Computed values

monoclinic NiCo3GeSi3 (space group Pm, No. 6) was studied in DFT-PBEsol, where its average distance from Ni to its 10 nearest neighbors equals 2.495 Å and its average distance from Co to its 10 nearest neighbors equals 2.484 Å.